BiLa3O6 (space group R-3); the study of doping limits (r2SCAN, against HSE06's band edges); n-type doping limit below the CBM 2.28 eV; E_pin(p-type) − E_VBM 0.67 eV
In3ScTe6 (space group R3); r2SCAN+rVV10; calculated bandgap energy 0.28 eV
SnNiZr half-Heusler, elements: metals; r2SCAN+rVV10 (remark: another defect is cheaper); formation energy E_f of the most favorable swap defect between two different elements 5.35 eV
Sc2Ba2O5 (space group Pbam); r2SCAN (on a learned potential's structures, which DFT didn't relax again where its forces were small, with any size correction from that potential's own relaxations); 3D migration barrier of interstitial H 1.014 eV
ReW8Al7O32 (space group P1); r2SCAN+U; cell volume per atom 10.2 Å³ per atom
MoNb3(110) (space group Fm-3m), slab: large; RPBE; RPBE ΔE_ads(*O) -1.999 eV
CoBa3O5 (space group I4/mcm); DFT (r2SCAN); bulk modulus B 78 GPa
Hf15CuO32 (space group P1); PBE0; calculated bandgap energy 2.84 eV
AuTa8(210) (space group I4/mmm); DFT (r2SCAN); E_surf 2.66 J/m2
GaY2S (space group Cmcm), neutral missing Ga atom (v_{Ga}), gallium-rich environment; DFT (r2SCAN); E_form 2.34 eV
D0a Ni3Mo; r2SCAN+rVV10; ΔE_f -0.06 eV/atom
bronze-phase TiO2, neutral missing O atom (v_{O}); r2SCAN+rVV10; ΔM_tot per vacancy 0.00 μB